According to HSE, AgBiOF2 [Cmcm] has an optical dielectric constant of 3.87, an optical refractive index of 1.97, a refractive index anisotropy (Δn) of 0.167, a reflectivity below the band gap of 0.106 and an electronic polarizability of 9.01 Å³ per formula unit.
At the r²SCAN level, Bi12RuO20 [I23] shows an orientationally averaged clamped-ion permittivity of 6.44.
According to r2SCAN+SOC, p-type conduction in Nb2S9 [P-1] (remark: The undoped crystal's own electrons and holes change the coefficient by 10 μV/K or more up to 10¹⁸ per cm³ at 900 K, and the second set's often at heavier doping and lower temperature too. Those values hang on the gap, and on giving electrons and holes the same relaxation time. r2SCAN usually makes a gap too narrow. HSE06 gives these bands a gap of 2.04 eV) has a thermoelectric power at 300 K and a carrier density of 1e+18 cm⁻³ of 633 μV/K, a thermoelectric power at 300 K and a carrier density of 1e+19 cm⁻³ of 435 μV/K, a thermoelectric power at 300 K and a carrier density of 1e+20 cm⁻³ of 242 μV/K and a thermoelectric power at 300 K and a carrier density of 1e+21 cm⁻³ of 62 μV/K.
According to r2SCAN and r2SCAN+rVV10, SiOF2 [Pnna] (remark: has imaginary modes) has an optical dielectric constant of 1.77, an optical refractive index of 1.33, a refractive index anisotropy (Δn) of 0.041, a reflectivity below the band gap of 0.020, an electronic polarizability of 3.12 Å³ per formula unit and a highest infrared-active longitudinal optical mode frequency of 1178 cm⁻¹.
According to r2SCAN+rVV10 and r2SCAN, K(NH3)2NH2 [C2221] has an electron Fröhlich coupling constant of 2.98, an e⁻ polaron binding energy of 125 meV, an effective mass of the electron polaron of 0.88 m_0, a Fröhlich electron-phonon coupling parameter for holes of 9.13 and a mean energy of the longitudinal polar phonons of 40 meV.
At the HSE06+SOC level, p-type conduction in ordered Mg0.25Zn0.75S [Pm] shows a maximum power factor divided by relaxation time at 300 K with a Seebeck coefficient magnitude of at least 100 μV/K of 11 ×10¹⁰ W/(m K² s).
At the r²SCAN level, Nb5N6 [P63/mcm] shows a SC transition temperature (mu star = 0.10) of 27 K and a SC transition temperature (mu star = 0.16) of 19 K.
According to r²SCAN, Sr4Ru4O11 [Pm] has a V/N of 12.8 Å³ per atom.